Relaxed structures from a DFT study of these cases:
- interstitial I in Ni3Al (Pm-3m)
- a neutral Al vacancy in Ni3Al (Pm-3m)
- I trapped at a vacancy of Al in Ni3Al (Pm-3m)
- a neutral Ni vacancy in Ni3Al (Pm-3m)
- I trapped at a vacancy of Ni in Ni3Al (Pm-3m)
- I migration by the interstitial mechanism in Ni3Al (Pm-3m); at rest I takes a site of Al and pushes that atom out

They can include metastable forms, forms that only their symmetry keeps from distorting, and reference structures, such as a clean host or a free molecule. Many lattices were held, and may come from another functional. Learned potentials proposed many of the starting structures, and made any amorphous part.

A supercell (27 Al, 1 I and 81 Ni atoms), relaxed in r2SCAN:
109
Lattice="10.5702 0 0 0 10.5702 0 0 0 10.5702" pbc="T T T"
Ni 8.798 5.297 0.008
Ni 8.74 1.749 0.063
Ni 8.74 8.802 0.071
Ni 7.816 10.557 1.743
Ni 1.809 0.014 1.821
Ni 5.287 0.015 1.764
Ni 3.533 1.775 1.763
Ni 0.1 2.017 1.831
Ni 6.925 1.971 1.767
Ni 1.813 3.583 1.77
Ni 5.238 3.577 1.767
Ni 8.797 3.55 1.772
Ni 3.53 5.248 1.765
Ni 0.005 5.29 1.774
Ni 7.027 5.288 1.769
Ni 1.889 6.967 1.77
Ni 5.163 6.977 1.764
Ni 8.795 7.032 1.774
Ni 0.161 8.524 1.833
Ni 6.865 8.594 1.763
Al 3.533 8.809 1.767
Ni 9.845 10.537 1.816
Ni 8.809 1.673 3.473
Ni 5.274 1.805 3.549
Al 3.531 3.54 3.549
Ni 1.764 5.269 3.546
Ni 5.292 5.271 3.543
Ni 8.794 5.294 3.524
Al 7.029 7.034 3.548
Ni 8.811 8.879 3.466
Al 3.533 0.098 3.619
Ni 1.785 1.814 3.562
Al 7.06 3.542 3.554
Al 10.549 3.567 3.576
Al 3.53 6.934 3.63
Al 0.005 7.001 3.58
Ni 1.853 8.768 3.568
Ni 5.202 8.779 3.554
Al 6.901 10.556 3.748
Al 0.163 10.561 3.812
Ni 5.236 0.002 5.344
Ni 3.532 1.82 5.32
Ni 7.047 1.79 5.303
Ni 10.564 1.807 5.311
Ni 1.758 3.543 5.301
Ni 5.3 3.54 5.298
Ni 8.795 3.517 5.272
Ni 3.529 5.253 5.324
Ni 7.053 5.286 5.286
Ni 10.554 5.284 5.292
Ni 1.766 7.018 5.307
Ni 5.292 7.022 5.302
Ni 8.794 7.054 5.265
Ni 0.001 8.755 5.314
Ni 3.532 8.774 5.322
Ni 7.038 8.769 5.306
Ni 8.795 10.562 5.304
Ni 1.838 0.003 5.366
Al 3.556 0.008 7.021
Ni 1.762 1.801 7.033
Ni 5.292 1.8 7.039
Ni 8.798 1.78 7.03
Al 3.528 3.539 7.044
Al 7.056 3.546 7.038
Al 10.551 3.569 7.026
Ni 1.754 5.278 7.046
Ni 5.3 5.278 7.041
Ni 8.794 5.286 7.04
Al 3.527 7.015 7.043
Al 7.054 7.018 7.038
Al 10.552 6.995 7.026
Ni 1.765 8.77 7.033
Ni 5.289 8.77 7.038
Ni 8.797 8.781 7.029
Al 7.02 10.567 7.017
Al 10.566 10.568 6.982
Ni 1.877 0.003 8.679
Ni 5.231 0.003 8.722
Ni 10.554 1.853 8.723
Ni 10.562 8.711 8.723
Ni 8.737 10.563 8.722
Ni 3.531 1.817 8.768
Ni 7.041 1.796 8.771
Ni 1.75 3.545 8.79
Ni 5.297 3.54 8.785
Ni 8.795 3.532 8.811
Ni 3.525 5.253 8.765
Ni 7.051 5.287 8.797
Ni 10.554 5.285 8.802
Ni 1.758 7.017 8.785
Ni 5.288 7.022 8.78
Ni 8.795 7.04 8.816
Ni 3.531 8.777 8.763
Ni 7.031 8.764 8.768
I 0.089 10.564 10.259
Al 6.871 10.556 10.328
Al 3.568 0.101 10.487
Ni 5.28 1.815 10.542
Al 3.53 3.544 10.546
Al 7.048 3.563 10.542
Al 3.527 6.931 10.464
Al 7.014 7.013 10.547
Ni 5.2 8.772 10.535
Ni 1.794 1.83 10.568
Al 10.546 3.568 10.555
Ni 1.759 5.268 10.554
Ni 5.285 5.269 10.552
Al 0.007 7.003 10.555
Ni 1.868 8.756 10.562

A supercell (27 Al, 1 I and 81 Ni atoms), relaxed in r2SCAN:
109
Lattice="10.5702 0 0 0 10.5702 0 0 0 10.5702" pbc="T T T"
Ni 1.8 1.816 0.003
Ni 5.367 1.784 0.038
Al 7.014 7.031 0.011
Ni 8.672 1.811 0.069
Ni 1.893 0 1.808
Ni 6.996 0.74 1.75
Ni 0.007 1.806 1.823
Ni 3.52 1.818 1.766
Ni 7.074 2.753 1.762
Ni 1.746 3.547 1.769
Ni 5.099 3.656 1.768
Ni 9.029 3.679 1.772
Ni 7.055 5.237 1.769
Ni 3.469 5.321 1.767
Ni 0.066 5.364 1.77
Ni 1.819 7.031 1.77
Ni 5.237 7.024 1.766
Ni 8.793 7.049 1.771
Ni 0.094 8.697 1.822
Al 3.479 8.74 1.768
Ni 6.994 8.839 1.764
Ni 8.978 10.405 1.834
Ni 4.986 10.481 1.771
Ni 1.767 1.78 3.534
Ni 5.365 1.779 3.482
Ni 8.739 1.757 3.479
Al 7.027 7.047 3.516
Al 0.011 3.539 3.574
Al 3.515 3.529 3.562
Ni 1.76 5.276 3.55
Ni 5.273 5.3 3.554
Ni 8.834 5.328 3.551
Al 3.513 6.947 3.641
Al 0.034 7.036 3.562
Ni 1.822 8.791 3.565
Ni 5.212 8.772 3.556
Ni 8.831 8.758 3.557
Al 0.045 10.561 3.574
Al 3.53 0.091 3.654
Al 7.06 3.657 3.768
Al 7.038 10.427 3.767
Ni 1.763 0.01 5.3
Ni 5.269 0.001 5.326
Ni 3.537 1.799 5.308
Ni 7.055 1.764 5.314
Ni 10.561 1.764 5.271
Ni 1.757 3.518 5.296
Ni 5.272 3.529 5.32
Ni 8.839 3.527 5.313
Ni 0.01 5.287 5.3
Ni 3.514 5.255 5.327
Ni 7.054 5.349 5.34
Ni 1.761 7.035 5.316
Ni 5.273 7.036 5.312
Ni 8.829 7.042 5.299
Ni 7.045 8.736 5.341
Ni 0.016 8.8 5.298
Ni 3.517 8.799 5.316
Ni 8.839 10.564 5.302
Al 0.012 0.004 7.015
Al 3.518 0.011 7.023
Ni 1.752 1.77 7.035
Ni 5.289 1.774 7.04
Ni 8.822 1.763 7.036
Al 0.012 3.531 7.033
Al 3.505 3.52 7.043
Al 7.059 3.541 7.041
Ni 1.754 5.275 7.045
Ni 5.277 5.286 7.041
Ni 8.83 5.291 7.044
Al 0.005 7.033 7.034
Al 3.512 7.035 7.043
Al 7.057 7.04 7.04
Ni 1.757 8.806 7.037
Ni 5.274 8.79 7.04
Ni 8.83 8.796 7.034
Al 7.047 10.555 7.027
Ni 1.806 0.009 8.744
Ni 5.261 0.001 8.743
Ni 7.053 5.353 8.744
Ni 7.041 8.733 8.741
Ni 8.792 10.561 8.74
Ni 3.536 1.795 8.778
Ni 7.049 1.768 8.768
Ni 10.558 1.8 8.773
Ni 1.752 3.522 8.794
Ni 5.27 3.53 8.762
Ni 8.836 3.532 8.778
Ni 0.009 5.287 8.792
Ni 3.512 5.256 8.761
Ni 1.756 7.036 8.777
Ni 5.269 7.036 8.772
Ni 8.831 7.04 8.79
Ni 0.011 8.768 8.757
Ni 3.518 8.803 8.768
Al 7.044 3.676 10.326
Al 6.996 10.423 10.313
Al 3.555 0.094 10.452
Al 3.525 3.539 10.532
Al 0.007 3.552 10.541
Ni 1.757 5.276 10.55
Ni 5.267 5.301 10.542
Al 3.513 6.941 10.455
Ni 1.854 8.768 10.546
Ni 5.205 8.767 10.538
I 0.015 0.014 10.562
Ni 8.835 5.329 10.551
Al 0.033 7.03 10.556
Ni 8.775 8.718 10.559

A supercell (26 Al, 1 I and 81 Ni atoms), relaxed in r2SCAN:
108
Lattice="10.5702 0 0 0 10.5702 0 0 0 10.5702" pbc="T T T"
I 0 -0.001 0
Al 3.556 -0.001 0
Al 7.014 -0.001 0
Ni 1.812 1.812 0
Ni 5.285 1.769 0
Ni 8.757 1.812 0.001
Al 3.541 3.54 0
Al 7.029 3.54 0.001
Al -0.001 3.555 0
Ni 1.77 5.284 0
Ni 5.285 5.284 0
Ni 8.8 5.284 0
Al -0.001 7.013 0
Al 3.541 7.028 0
Al 7.029 7.028 0
Ni 1.812 8.757 0
Ni 5.285 8.799 0
Ni 8.757 8.757 0.001
Ni 5.285 -0.001 1.771
Ni 8.758 -0.001 1.812
Ni -0.001 1.812 1.812
Ni 3.533 1.767 1.769
Ni 7.036 1.768 1.769
Ni 1.768 3.533 1.769
Ni 5.285 3.528 1.77
Ni 8.801 3.533 1.769
Ni -0.001 5.284 1.771
Ni 3.528 5.284 1.77
Ni 7.041 5.284 1.77
Ni 1.768 7.036 1.768
Ni 5.285 7.041 1.77
Ni 8.801 7.035 1.769
Ni -0.001 8.757 1.813
Ni 3.533 8.801 1.768
Ni 7.036 8.801 1.769
Ni 1.812 10.569 1.812
Al 3.54 -0.001 3.541
Al 7.029 -0.001 3.541
Ni 1.768 1.767 3.534
Ni 5.285 1.769 3.529
Ni 8.801 1.768 3.534
Al -0.001 3.54 3.541
Al 3.527 3.527 3.528
Al 7.042 3.527 3.528
Ni 1.769 5.284 3.529
Ni 5.285 5.284 3.529
Ni 8.8 5.284 3.529
Al -0.001 7.028 3.541
Al 3.527 7.042 3.528
Al 7.042 7.041 3.528
Ni 1.768 8.801 3.534
Ni 5.285 8.8 3.529
Ni 8.802 8.801 3.534
Al -0.001 -0.001 3.556
Ni 1.77 -0.001 5.285
Ni 5.285 -0.001 5.285
Ni 8.8 -0.001 5.286
Ni -0.001 1.769 5.285
Ni 3.528 1.769 5.285
Ni 7.041 1.769 5.286
Ni 1.769 3.527 5.285
Ni 5.285 3.528 5.286
Ni 8.8 3.528 5.286
Ni -0.001 5.284 5.286
Ni 3.528 5.284 5.285
Ni 7.041 5.284 5.286
Ni 1.769 7.041 5.285
Ni 5.285 7.041 5.285
Ni 8.8 7.041 5.286
Ni -0.001 8.799 5.285
Ni 3.528 8.8 5.285
Ni 7.041 8.8 5.286
Al 3.541 -0.001 7.029
Ni 1.768 1.767 7.037
Ni 5.285 1.769 7.042
Ni 8.801 1.767 7.037
Al -0.001 3.54 7.029
Al 3.527 3.527 7.043
Al 7.042 3.527 7.043
Ni 1.769 5.284 7.042
Ni 5.285 5.284 7.042
Ni 8.8 5.284 7.042
Al -0.001 7.028 7.029
Al 3.527 7.041 7.043
Al 7.042 7.042 7.043
Ni 1.768 8.801 7.037
Ni 5.285 8.8 7.042
Ni 8.802 8.801 7.037
Al -0.001 10.569 7.014
Al 7.029 10.569 7.029
Ni 5.285 -0.001 8.801
Ni -0.001 1.811 8.758
Ni 3.533 1.767 8.802
Ni 7.036 1.767 8.802
Ni 1.768 3.533 8.802
Ni 5.285 3.528 8.801
Ni 8.801 3.533 8.802
Ni -0.001 5.284 8.801
Ni 3.528 5.284 8.801
Ni 7.041 5.284 8.801
Ni 1.768 7.035 8.802
Ni 5.285 7.041 8.801
Ni 8.801 7.036 8.802
Ni 0 8.757 8.758
Ni 3.533 8.801 8.802
Ni 7.036 8.801 8.802
Ni 1.812 10.569 8.758
Ni 8.757 10.569 8.758

A supercell (27 Al, 1 I and 80 Ni atoms), relaxed in r2SCAN:
108
Lattice="10.5702 0 0 0 10.5702 0 0 0 10.5702" pbc="T T T"
Al 1.687 1.687 0
Ni 5.353 1.708 -0.001
Ni 8.788 1.753 0
Al 7.088 3.527 0
I 3.648 3.648 0
Al 10.453 3.616 0
Ni 8.778 5.323 0
Ni 1.708 5.353 0.001
Ni 5.375 5.376 0
Al 3.526 7.089 0
Al 7.069 7.069 0
Al 10.544 7.065 0
Ni 1.752 8.789 0
Ni 5.322 8.778 0
Ni 8.771 8.771 0
Al 10.442 10.442 0
Al 3.615 10.454 0
Al 7.065 10.544 0
Ni 3.523 1.711 1.748
Ni 10.543 1.75 1.714
Ni 1.711 3.523 1.748
Ni 1.75 10.544 1.714
Ni 7.057 1.756 1.782
Ni 5.348 3.522 1.83
Ni 8.798 3.529 1.782
Ni 3.521 5.348 1.83
Ni 7.057 5.295 1.788
Ni 10.558 5.303 1.779
Ni 8.802 7.047 1.79
Ni 1.756 7.058 1.783
Ni 5.295 7.058 1.788
Ni 3.528 8.799 1.782
Ni 7.047 8.802 1.79
Ni 10.559 8.793 1.783
Ni 5.302 10.558 1.778
Ni 8.792 10.559 1.783
Al 0.001 0.001 3.515
Ni 1.753 1.753 3.488
Ni 5.285 1.754 3.535
Ni 8.81 1.754 3.532
Al 3.51 3.511 3.545
Al 10.564 3.514 3.524
Ni 1.754 5.285 3.535
Ni 5.287 5.287 3.546
Ni 8.813 5.287 3.539
Al 10.566 7.049 3.542
Al 7.05 7.051 3.543
Ni 1.753 8.811 3.531
Ni 5.287 8.814 3.538
Ni 8.809 8.81 3.539
Al 3.513 10.564 3.524
Al 7.049 10.567 3.542
Al 7.067 3.521 3.56
Al 3.521 7.067 3.56
Ni 1.752 0.009 5.285
Ni 5.278 0.002 5.285
Ni 8.817 0.001 5.285
Ni 0.008 1.752 5.285
Ni 3.505 1.751 5.285
Ni 7.048 1.751 5.285
Ni 1.751 3.506 5.285
Ni 5.279 3.516 5.285
Ni 8.823 3.516 5.285
Ni 0.002 5.279 5.285
Ni 3.515 5.28 5.285
Ni 7.049 5.289 5.285
Ni 1.751 7.048 5.285
Ni 5.288 7.05 5.285
Ni 8.811 7.048 5.285
Ni 0 8.817 5.285
Ni 3.515 8.823 5.285
Ni 7.048 8.812 5.285
Ni 5.285 1.754 7.035
Ni 8.81 1.754 7.039
Al 3.51 3.511 7.026
Al 7.067 3.521 7.011
Al 10.564 3.514 7.047
Ni 1.754 5.285 7.035
Ni 5.287 5.287 7.024
Ni 8.813 5.287 7.032
Al 10.566 7.049 7.029
Al 3.521 7.067 7.011
Al 7.05 7.05 7.027
Ni 1.753 8.811 7.039
Ni 5.287 8.814 7.032
Ni 8.809 8.81 7.031
Al 3.513 10.564 7.047
Al 7.049 10.567 7.028
Al 0.001 0.001 7.056
Ni 1.753 1.753 7.083
Ni 5.348 3.522 8.74
Ni 3.521 5.349 8.74
Ni 3.523 1.711 8.822
Ni 7.057 1.756 8.788
Ni 1.71 3.523 8.823
Ni 8.798 3.529 8.788
Ni 7.057 5.295 8.782
Ni 10.558 5.303 8.792
Ni 8.802 7.047 8.781
Ni 1.756 7.057 8.788
Ni 5.295 7.057 8.782
Ni 3.528 8.799 8.788
Ni 7.047 8.802 8.78
Ni 10.559 8.793 8.787
Ni 5.302 10.558 8.791
Ni 8.792 10.559 8.787
Ni 10.543 1.75 8.856
Ni 1.749 10.544 8.856

A supercell (27 Al, 1 I and 80 Ni atoms), relaxed in r2SCAN:
108
Lattice="10.5702 0 0 0 10.5702 0 0 0 10.5702" pbc="T T T"
I 1.761 1.762 0.002
Ni 5.318 1.762 0
Ni 8.771 1.761 0
Al 7.045 3.542 0
Al 3.717 3.716 -0.001
Al 10.374 3.717 0
Ni 1.762 5.318 -0.001
Ni 5.354 5.354 0
Ni 8.738 5.355 0
Al 3.542 7.046 0
Al 7.046 7.046 0
Al 10.551 7.045 0
Ni 5.355 8.737 0
Ni 8.737 8.737 0
Ni 1.762 8.773 0
Al 3.717 10.375 0
Al 10.373 10.374 0
Al 7.046 10.55 0
Ni 3.582 1.761 1.741
Ni 10.51 1.761 1.739
Ni 1.762 3.58 1.74
Ni 1.762 10.511 1.739
Ni 7.045 1.761 1.781
Ni 5.313 3.537 1.786
Ni 8.778 3.537 1.785
Ni 3.537 5.312 1.785
Ni 7.045 5.297 1.799
Ni 10.557 5.312 1.785
Ni 1.762 7.045 1.78
Ni 5.296 7.045 1.799
Ni 8.796 7.045 1.8
Ni 3.537 8.779 1.785
Ni 7.045 8.795 1.8
Ni 10.557 8.778 1.786
Ni 5.313 10.557 1.785
Ni 8.778 10.557 1.785
Al 7.046 -0.001 3.549
Ni 1.762 1.761 3.51
Ni 5.283 1.761 3.53
Ni 8.809 1.761 3.529
Al 3.524 3.524 3.523
Al 7.046 3.523 3.549
Al 10.568 3.524 3.522
Ni 1.762 5.282 3.529
Ni 5.284 5.284 3.543
Ni 8.808 5.284 3.544
Al 0 7.045 3.549
Al 3.523 7.046 3.549
Ni 1.762 8.809 3.529
Ni 5.284 8.808 3.544
Ni 8.808 8.808 3.544
Al 3.525 10.568 3.522
Al 10.568 10.568 3.523
Al 7.046 7.046 3.552
Ni 1.761 0.006 5.285
Ni 5.276 0.003 5.285
Ni 8.816 0.003 5.285
Ni 0.006 1.761 5.285
Ni 3.516 1.761 5.285
Ni 7.045 1.761 5.285
Ni 1.761 3.515 5.285
Ni 5.276 3.519 5.285
Ni 8.816 3.519 5.285
Ni 0.004 5.275 5.285
Ni 3.52 5.276 5.285
Ni 7.045 5.281 5.285
Ni 1.762 7.045 5.285
Ni 5.281 7.045 5.285
Ni 8.811 7.045 5.285
Ni 0.004 8.815 5.285
Ni 3.519 8.816 5.285
Ni 7.045 8.81 5.285
Al 7.046 -0.001 7.021
Ni 5.283 1.761 7.04
Ni 8.809 1.761 7.041
Al 3.525 3.524 7.047
Al 7.046 3.523 7.021
Al 10.568 3.524 7.048
Ni 1.762 5.282 7.041
Ni 5.284 5.284 7.026
Ni 8.808 5.284 7.026
Al 0 7.046 7.021
Al 3.523 7.046 7.021
Al 7.047 7.046 7.018
Ni 1.761 8.809 7.041
Ni 5.284 8.808 7.026
Ni 8.809 8.808 7.027
Al 3.525 10.568 7.048
Al 10.568 10.568 7.047
Ni 1.761 1.76 7.06
Ni 3.582 1.761 8.829
Ni 7.045 1.761 8.789
Ni 10.51 1.761 8.832
Ni 5.313 3.538 8.785
Ni 8.778 3.537 8.785
Ni 1.761 3.579 8.829
Ni 3.537 5.312 8.784
Ni 7.046 5.297 8.771
Ni 10.557 5.312 8.785
Ni 1.762 7.045 8.789
Ni 5.296 7.045 8.771
Ni 8.796 7.045 8.771
Ni 3.537 8.779 8.785
Ni 7.045 8.795 8.771
Ni 10.557 8.779 8.785
Ni 1.761 10.513 8.832
Ni 5.313 10.557 8.785
Ni 8.778 10.557 8.785
